Si(100)-2×1 with the dangling bond of every dimer atom saturated by one Br, etch step (*Si)2(*SiBr)SiBr + H2O(g) → (*Si)2SiBr(OH) + *SiHBr (H2O breaking the Si-Si dimer bond), 1.18 nm² cell | transition-state theory on r2SCAN+rVV10 (remark: this method missed its lab check on barriers) | base-10 logarithm of the first-order rate constant in s⁻¹ for reaction of the adsorbed reactant at 25 °C -17.4 | base-10 logarithm of the first-order rate constant in s⁻¹ for reaction of the adsorbed reactant at 250 °C -5.0 | base-10 logarithm of the first-order rate constant in s⁻¹ for reaction of the adsorbed reactant at 600 °C 1.6
amorphous SiO2 surface with 4.1 OH groups per square nanometer, reaction O-H* + (O)2Ta(NMe2)3* → (O)3Ta(NMe2)2* + HNMe2 (later ligand exchange; following O-H* + Ta(NMe2)5 → O-Ta(NMe2)4* + HNMe2 and then O-H* + O-Ta(NMe2)4* → (O)2Ta(NMe2)3* + HNMe2; the grafted Ta is bonded to two O of the surface), 1.45 nm² cell | transition-state theory on r2SCAN+rVV10 (remark: this method missed its lab check on barriers; a higher saddle may lie on the way; one patch of a glass that a learned potential made) | decadic logarithm of the unimolecular rate constant in s⁻¹ for barrier crossing at 100 °C 6.4 | decadic logarithm of the unimolecular rate constant in s⁻¹ for barrier crossing at 200 °C 7.8 | decadic logarithm of the unimolecular rate constant in s⁻¹ for barrier crossing at 300 °C 8.6 | decadic logarithm of the unimolecular rate constant in s⁻¹ for barrier crossing at 400 °C 9.3
hydroxylated monoclinic HfO2(-111) surface bearing 2.3 terminal OH, 2.3 bridging OH and 2.3 H2O per nm², reaction O-H* + AlCl3 → O-AlCl2* + HCl (first ligand exchange), 1.31 nm² cell | transition-state theory on RPBE//r2SCAN+rVV10 (remark: r2SCAN+rVV10 missed its lab check on barriers; other bonds change too) | log10 of the first-order rate constant in s⁻¹ for barrier crossing from the adsorbed state at 100 °C 8.2 | log10 of the first-order rate constant in s⁻¹ for barrier crossing from the adsorbed state at 200 °C 9.1 | log10 of the first-order rate constant in s⁻¹ for barrier crossing from the adsorbed state at 300 °C 9.8 | log10 of the first-order rate constant in s⁻¹ for barrier crossing from the adsorbed state at 400 °C 10.2
otherwise clean germanium (001)-(2×1) surface, reaction Si2H5* → SiH2* + SiH3* (decomposition of an adsorbed fragment; the group's SiH3 moves to a surface Ge atom that is bonded to its site, and its Si atom bonds to a surface Ge atom that is bonded to its site) at neighbouring atoms of two dimers in one row (Ge-Si2H5 and Ge-H), 2.56 nm² cell | transition-state theory on HSE06-D3(BJ)//r2SCAN+rVV10 (remark: r2SCAN+rVV10 missed its lab check on barriers; a state with two lone dangling bonds may have a lower, spin-polarized form) | common logarithm of the reaction rate constant over the barrier (s⁻¹) at T = 300 °C 8.2 | common logarithm of the reaction rate constant over the barrier (s⁻¹) at T = 400 °C 8.9 | common logarithm of the reaction rate constant over the barrier (s⁻¹) at T = 500 °C 9.4
Ni(111) with 1.2 I/nm² on the terrace, etch step *NiI + *I → NiI2(g) (the Ni is an adatom, and takes I from the terrace), 0.83 nm² cell | transition-state theory on RPBE//r2SCAN+rVV10 (remark: not checked against measurements; the products lie above the transition state) | log10(k [s⁻¹]) of the activated step at 25 °C 10.5 | log10(k [s⁻¹]) of the activated step at 250 °C 11.3 | log10(k [s⁻¹]) of the activated step at 600 °C 11.8
5-fold site on the ScF3(100) surface, ligand transfer F* + TiCl4 → Cl* + TiFCl3, which hands Cl to a top Sc atom (originally bonded to 5 F), 1.62 nm² cell | transition-state theory on rev-vdW-DF2//r2SCAN+rVV10 (remark: r2SCAN+rVV10 missed its lab check on barriers; a higher saddle may lie on the way; a lower path may exist; the products lie above the transition state) | log10 of the first-order rate constant in s⁻¹ for reaction of the adsorbed reactant at 150 °C 5.9 | log10 of the first-order rate constant in s⁻¹ for reaction of the adsorbed reactant at 250 °C 7.4 | log10 of the first-order rate constant in s⁻¹ for reaction of the adsorbed reactant at 350 °C 8.3
H:Si0.5Ge0.5(100)-2×1 (two H per dimer, one on each atom), reaction Si-H* + AlCl3 → Si-AlCl2* + HCl (ligand exchange on a hydrogen-ended surface), 1.22 nm² cell | transition-state theory on r2SCAN+rVV10 (remark: not checked against measurements; one random arrangement of the alloy; the products lie above the transition state) | log₁₀ of the first-order rate constant for reaction from the adsorbed state, in s⁻¹, at 300 °C 0.8 | log₁₀ of the first-order rate constant for reaction from the adsorbed state, in s⁻¹, at 400 °C 2.6
W(110) with 0.9 F/nm² on the terrace, etch step *WO + *F → WOF(g) (the W is an adatom, and takes F from the terrace), 1.13 nm² cell | transition-state theory on rev-vdW-DF2//r2SCAN+rVV10 (remark: not checked against measurements; a higher saddle may lie on the way; the products lie above the transition state; the saddle may be that of another motion) | log10(k [s⁻¹]) of the activated step at 25 °C 9.0 | log10(k [s⁻¹]) of the activated step at 250 °C 10.6 | log10(k [s⁻¹]) of the activated step at 600 °C 11.5
ZnF2(110) surface with one added formula unit of ZnF2, ligand transfer F* + Hhfac → hfac* + HF, which hands hfac to the added Zn atom (originally bonded to 5 F), 1.65 nm² cell | transition-state theory on r2SCAN+rVV10 (remark: this method missed its lab check on barriers) | log10 of the first-order rate constant in s⁻¹ for reaction of the adsorbed reactant at 150 °C 5.3 | log10 of the first-order rate constant in s⁻¹ for reaction of the adsorbed reactant at 250 °C 6.7 | log10 of the first-order rate constant in s⁻¹ for reaction of the adsorbed reactant at 350 °C 7.7
β-Si3N4(0001) with 6.0 NH2 and 6.0 NH per nm², reaction N-AlMe(OiPr)* + N2H4 → N-Al(OiPr)(NHNH2)* + CH4 (co-reactant's ligand exchange; following N-H* + AlMe2(OiPr) → N-AlMe(OiPr)* + CH4; the grafted Al is bonded to one N and two NH2 of the surface), 1.50 nm² cell | transition-state theory on r2SCAN+rVV10 (remark: this method missed its lab check on barriers; a lower path may exist) | log10 of the first-order rate constant in s⁻¹ for barrier crossing from the adsorbed state at 300 °C 3.1 | log10 of the first-order rate constant in s⁻¹ for barrier crossing from the adsorbed state at 400 °C 4.6
hydroxylated β-Ga2O3(010) with 5.8 terminal and 5.8 bridging OH/nm², reaction O-H* + ZrCp(NMe2)3 → O-Zr(C5H5)(NMe2)2* + HNMe2 (first ligand exchange), 1.37 nm² cell | transition-state theory on ωB97M-V//r2SCAN+rVV10 (remark: r2SCAN+rVV10 missed its lab check on barriers; a barrierless path may exist; a lower path may exist) | log₁₀ of the first-order rate constant for reaction from the adsorbed state, in s⁻¹, at 100 °C 8.6 | log₁₀ of the first-order rate constant for reaction from the adsorbed state, in s⁻¹, at 200 °C 9.3 | log₁₀ of the first-order rate constant for reaction from the adsorbed state, in s⁻¹, at 300 °C 9.7 | log₁₀ of the first-order rate constant for reaction from the adsorbed state, in s⁻¹, at 400 °C 10.0
amorphous InGaZnO4 with 6.9 OH per nm², reaction O-H* + O-Ta(NtBu)(NEt2)2* → (O)2Ta(NtBu)(NEt2)* + HNEt2 (later ligand exchange; following O-H* + Ta(NtBu)(NEt2)3 → O-Ta(NtBu)(NEt2)2* + HNEt2; the grafted Ta is bonded to two O of the surface), 1.16 nm² cell | transition-state theory on RPBE//r2SCAN+rVV10 (remark: r2SCAN+rVV10 missed its lab check on barriers; a higher saddle may lie on the way; a lower path may exist; one patch of a glass that a learned potential made) | common logarithm of the reaction rate constant over the barrier (s⁻¹) at T = 100 °C 3.2 | common logarithm of the reaction rate constant over the barrier (s⁻¹) at T = 200 °C 5.1 | common logarithm of the reaction rate constant over the barrier (s⁻¹) at T = 300 °C 6.3 | common logarithm of the reaction rate constant over the barrier (s⁻¹) at T = 400 °C 7.2
bare Ag(111), reaction N2H4 → NHNH2* + H* (dissociative adsorption), 1.15 nm² cell | transition-state theory on rev-vdW-DF2//r2SCAN+rVV10 (remark: r2SCAN+rVV10 missed its lab check on barriers) | log₁₀ of the first-order rate constant for reaction from the adsorbed state, in s⁻¹, at 300 °C 0.5 | log₁₀ of the first-order rate constant for reaction from the adsorbed state, in s⁻¹, at 400 °C 2.4
non-crystalline HfOF2, ligand transfer F* + AlCl(CH3)2 → Cl* + AlF(CH3)2, which hands Cl to a top Hf atom (originally bonded to 6 F), 1.39 nm² cell | transition-state theory on r2SCAN+rVV10 (remark: this method missed its lab check on barriers; a lower path may exist; one site of one small amorphous model; the barrier may be largely the molecule's release from another site; the products lie above the transition state) | log10 of the first-order rate constant in s⁻¹ for reaction of the adsorbed reactant at 150 °C -0.9 | log10 of the first-order rate constant in s⁻¹ for reaction of the adsorbed reactant at 250 °C 1.5 | log10 of the first-order rate constant in s⁻¹ for reaction of the adsorbed reactant at 350 °C 3.1
bare 4H-SiC(11-20), etch step CF3I(g) → CF2 (near the surface, with no covalent bond to it) + F (on 1 Si) + I (on 1 C and 1 Si) (CF3I breaking its C-I bond), 1.07 nm² cell | transition-state theory on r2SCAN+rVV10 (remark: not checked against measurements) | log10 of the first-order rate constant in s⁻¹ for reaction of the adsorbed reactant at 25 °C 7.3 | log10 of the first-order rate constant in s⁻¹ for reaction of the adsorbed reactant at 250 °C 9.4 | log10 of the first-order rate constant in s⁻¹ for reaction of the adsorbed reactant at 600 °C 10.6
clean (-111) facet of m-ZrO2, ligand transfer O* + COF2 → O-COF* + F*, which hands F to a top Zr atom (originally bonded to 6 O), 1.33 nm² cell | transition-state theory on rev-vdW-DF2//r2SCAN+rVV10 (remark: not checked against measurements; a higher saddle may lie on the way; a lower path may exist; the ligand ends on another atom; the saddle covers only a later part of the step) | log10 of the first-order rate constant in s⁻¹ for reaction of the adsorbed reactant at 150 °C 10.6 | log10 of the first-order rate constant in s⁻¹ for reaction of the adsorbed reactant at 250 °C 10.9 | log10 of the first-order rate constant in s⁻¹ for reaction of the adsorbed reactant at 350 °C 11.1
α-Al2O3(0001) bearing 5.1 terminal OH and 5.1 bridging OH per nm² (hydroxylated), reaction O-H* + WF6 → O-WF5* + HF (first ligand exchange), 1.37 nm² cell | transition-state theory on rev-vdW-DF2//r2SCAN+rVV10 (remark: r2SCAN+rVV10 missed its lab check on barriers; a lower path may exist) | log10 of the first-order rate constant in s⁻¹ for barrier crossing from the adsorbed state at 300 °C 7.1 | log10 of the first-order rate constant in s⁻¹ for barrier crossing from the adsorbed state at 400 °C 8.0
TiN(111), with a full layer of NH in the places of the next N, reaction N-H* + TiF4 → N-TiF3* + HF (first ligand exchange), 0.93 nm² cell | transition-state theory on r2SCAN+rVV10 (remark: this method missed its lab check on barriers; a higher saddle may lie on the way; the products lie above the transition state; the saddle covers only a later part of the step) | log10 of the rate constant in s⁻¹ from the start of the path at 100 °C 4.5 | log10 of the rate constant in s⁻¹ from the start of the path at 200 °C 6.3 | log10 of the rate constant in s⁻¹ from the start of the path at 300 °C 7.5 | log10 of the rate constant in s⁻¹ from the start of the path at 400 °C 8.3
clean iridium (111) surface, reaction Ti(NMe2)4 → Ti(NMe2)3* + NMe2* (dissociative adsorption), 1.02 nm² cell | transition-state theory on r2SCAN+rVV10 (remark: this method missed its lab check on barriers; crowded by its periodic images; the saddle may be that of another motion) | log₁₀ of the first-order rate constant for reaction from the adsorbed state, in s⁻¹, at 100 °C 3.8 | log₁₀ of the first-order rate constant for reaction from the adsorbed state, in s⁻¹, at 200 °C 5.9 | log₁₀ of the first-order rate constant for reaction from the adsorbed state, in s⁻¹, at 300 °C 7.3 | log₁₀ of the first-order rate constant for reaction from the adsorbed state, in s⁻¹, at 400 °C 8.3
hydroxylated hexagonal La2O3(0001), with 10.0 OH per nm², reaction OH* + H2O2 → OOH* + H2O (surface group's replacement), 1.20 nm² cell | transition-state theory on RPBE//r2SCAN+rVV10 (remark: not checked against measurements; a higher saddle may lie on the way; the barrier may be largely the molecule's release from another site; the product isn't quite the equation's) | log₁₀ of the first-order rate constant for reaction from the adsorbed state, in s⁻¹, at 100 °C 8.6 | log₁₀ of the first-order rate constant for reaction from the adsorbed state, in s⁻¹, at 200 °C 9.5 | log₁₀ of the first-order rate constant for reaction from the adsorbed state, in s⁻¹, at 300 °C 10.2 | log₁₀ of the first-order rate constant for reaction from the adsorbed state, in s⁻¹, at 400 °C 10.6
otherwise hydrogen-covered AlN(0001) surface, reaction B(C2H5)3(g) + NH2* → NH(B(C2H5)2)* + C2H6(g) (exchange with a surface group; the two bonds swap partners) at a surface Al atom, H on three top atoms in four, a neighbouring Al bears H, 1.00 nm² cell | transition-state theory on rev-vdW-DF2//r2SCAN+rVV10 (remark: not checked against measurements; the surface rearranged as it relaxed) | log10 of the first-order rate constant in s⁻¹ for barrier crossing from the adsorbed state at 1100 °C 8.6 | log10 of the first-order rate constant in s⁻¹ for barrier crossing from the adsorbed state at 1350 °C 9.3 | log10 of the first-order rate constant in s⁻¹ for barrier crossing from the adsorbed state at 1600 °C 9.9
amorphous Si2N2O with surface concentrations [NH2] = 1.7 nm⁻², [OH] = 3.4 nm⁻² and [NH] = 3.4 nm⁻², etch step (*O)2Si(OH)2 + H2O(g) + H2O(g) → (*O)Si(OH)3 + *OH + H2O(g) (H2O breaking the Si-O back bond, with a second H2O as the proton's relay; once the site has reacted with 1 H2O), at the Si that starts bonded to O at 1.61, O at 1.62, O at 1.64 and O at 1.65 Å, whose 1.65 Å bond breaks, 1.18 nm² cell | transition-state theory on RPBE//r2SCAN+rVV10 (remark: r2SCAN+rVV10 missed its lab check on barriers; a higher saddle may lie on the way; its edge-sharing tetrahedra may be unusually reactive; one patch of a glass that a learned potential made; one site of one small amorphous model; the reference surface relaxed to a lower form; the surface is metastable, as it has a lower form) | base-10 logarithm of the first-order rate constant in s⁻¹ for reaction of the adsorbed reactant at 25 °C -16.7 | base-10 logarithm of the first-order rate constant in s⁻¹ for reaction of the adsorbed reactant at 250 °C -4.2 | base-10 logarithm of the first-order rate constant in s⁻¹ for reaction of the adsorbed reactant at 600 °C 2.5
clean β2(2×4) reconstruction of GaAs(001), reaction AsH2C(CH3)3(g) → AsHC(CH3)3* + H* (dissociative adsorption) at the two atoms of one dimer (bare As and bare As), the dimer is a top one, 2.55 nm² cell | transition-state theory on rev-vdW-DF2//r2SCAN+rVV10 (remark: r2SCAN+rVV10 missed its lab check on barriers; a higher saddle may lie on the way; the adsorbed state is at another site) | log₁₀ of the first-order rate constant for reaction from the adsorbed state, in s⁻¹, at 400 °C -3.7 | log₁₀ of the first-order rate constant for reaction from the adsorbed state, in s⁻¹, at 550 °C -0.5 | log₁₀ of the first-order rate constant for reaction from the adsorbed state, in s⁻¹, at 700 °C 1.7
clean Si0.75Ge0.25(001)-2×1, strained to the lattice of Si (−1.0%), reaction Sn (adatom) + Si (top layer) → Sn (top layer) + Si (adatom) (an adatom's exchange into the top layer), 2.36 nm² cell | transition-state theory on HSE06-D3(BJ)//r2SCAN+rVV10 (remark: not checked against measurements; a spin crossing wasn't calculated; its electronic state is in doubt; one random arrangement of the alloy) | common logarithm of the reaction rate constant over the barrier (s⁻¹) at T = 400 °C 1.3 | common logarithm of the reaction rate constant over the barrier (s⁻¹) at T = 600 °C 3.9 | common logarithm of the reaction rate constant over the barrier (s⁻¹) at T = 800 °C 5.6 | common logarithm of the reaction rate constant over the barrier (s⁻¹) at T = 1000 °C 6.7